formula, symmetry, case, method, remark, result
Cu3Al5, Pmm2, "-2.25% uniaxial deformation along [001], cell otherwise fixed", PBE, doubtful, strain energy per atom 3.680 meV atom⁻¹
diamond (C), -, (110)-plane biaxial strain: +3%, r2SCAN, -, strain energy per atom 37.37 meV atom⁻¹; mean in-plane normal stress in the tension-positive convention 33.55 GPa
YCo3B2, P6/mmm, "+3% biaxial strain in the (0001) plane, other dimensions held", PET-OMat-S (machine-learned potential), -, strain energy per atom 23.74 meV atom⁻¹; mean in-plane normal stress in the tension-positive convention 10.89 GPa
cubic BaTiO3, Pm-3m, +1.8% shear strain between [001] and [110], PBE, -, strain energy per atom 1.591 meV atom⁻¹; shearing stress 2.184 GPa
GeSi3C3Sn, Cm, +1.5% biaxial strain in the (001) plane, PET-OMAD-S (machine-learned potential), -, strain energy per atom 5.255 meV atom⁻¹; mean in-plane normal stress in the tension-positive convention 4.019 GPa
BeGeS3, R3m, (0001)-plane biaxial strain: -2.4%, LDA, -, strain energy per atom 16.96 meV atom⁻¹; mean in-plane normal stress in the tension-positive convention -6.476 GPa
wurtzite ZnS, P6_3mc, "+1% uniaxial deformation along [0001], cell otherwise fixed", PBEsol, -, strain energy per atom 0.488 meV atom⁻¹; σ_uniaxial (tensile > 0) 1.465 GPa
Ta2VMoP4, Pm, -1% uniaxial deformation along [010], PET-OMAD-S (machine-learned potential), -, strain energy per atom 0.843 meV atom⁻¹; σ_uniaxial (tensile > 0) -1.839 GPa
Ga3Te2Se, -, "2D form, in-plane ε_xx = ε_yy = +1.5%", PET-OMAD-S+D3(BJ) (machine-learned potential), -, strain energy per atom 2.929 meV atom⁻¹; mean in-plane 2D stress (positive = tensile) 0.809 N/m
ZrSnS4, P2/m, "+2% uniaxial strain along [001], other dimensions held", PBE+D3(BJ), -, strain energy per atom 2.777 meV atom⁻¹; σ_uniaxial (tensile > 0) 2.054 GPa
ZnSnCTe, I2_12_12_1, (001)-plane biaxial strain: +2%, PBE, -, strain energy per atom 6.338 meV atom⁻¹; mean in-plane normal stress in the tension-positive convention 2.245 GPa
In7N2P3As2, Cm, (010)-plane biaxial strain: -0.5%, PBEsol, -, strain energy per atom 0.534 meV atom⁻¹; mean in-plane normal stress in the tension-positive convention -0.700 GPa
Ga2AlAs3, Imm2, "+1.5% equibiaxial strain in (001), other strain components zero", PET-OMAD-S (machine-learned potential), -, strain energy per atom 4.500 meV atom⁻¹; mean in-plane normal stress in the tension-positive convention 2.034 GPa
ordered SnSe0.5Te0.5, R-3m, +3% uniaxial deformation along [1-100], PBE, -, strain energy per atom 4.301 meV atom⁻¹; σ_uniaxial (tensile > 0) 1.527 GPa
ZrPtS4, P2/m, +2.4% uniaxial deformation along [010], PBE+D3(BJ), -, strain energy per atom 5.054 meV atom⁻¹; σ_uniaxial (tensile > 0) 3.467 GPa
ordered BaZr0.5Ti0.5O3, P4/mmm, -0.5% uniaxial deformation along [001], MACE-MPA-0 (machine-learned potential), -, strain energy per atom 0.272 meV atom⁻¹; σ_uniaxial (tensile > 0) -1.224 GPa